Calculated properties

Ge4Se3S (Pm, No. 6) / hybrid DFT (HSE06) (remark: doubtful: it includes the strain energy of another functional's geometry) / ΔE_mix vs. Pnma GeSe and Pnma GeS: 4.496 meV atom⁻¹